DFT results

Task: estimate the TM result for InGa5P6 in R3.
Answer: calculated maximum gap around the Fermi energy 1.412 eV and calculated electronic gap between occupied and empty levels 1.412 eV

Task: estimate the HSE06 result for the (100) Cu3Sn surface in I4/mmm (thickness t = 7.7 Å) (remark: doubtful: it includes the strain energy of another functional's geometry).
Answer: surface energy per unit area 1.03 J/m2

Q: What does r2SCAN give for Fe2Ge in P-62m?
A: The formation energy from the elements is 0.04 eV atom⁻¹.

Task: estimate the optPBE-vdW result for Pd4Pt4Sn in I4/mmm.
Answer: cell volume per atom 16.2 Å³/atom

Q: What does HSE03 give for the (110) BaZrF6 surface in Cmme (thickness t = 6.3 Å)?
A: The calculated band-gap energy is 8.22 eV.

Task: estimate the HSE06 result for the (100) SiSn surface in Pnnm (12.0 Å thick hydrogen-passivated film).
Answer: E_vac − E_CBM 3.43 eV

Q: What does PET-OMAD-S (machine-learned potential) give for the (100) LaScPt2Zn surface in I-4m2 (thickness t = 4.1 Å)?
A: The surface energy per unit area is 1.13 J/m2.

Q: What does r2SCAN+SOC give for neutral antisite Y on the La sublattice in MgLa2YO in P4/mmm (periodic cell with 30 atoms)?
A: The density of states within about 0.4 eV of the Fermi energy is 0.800 states/eV per atom.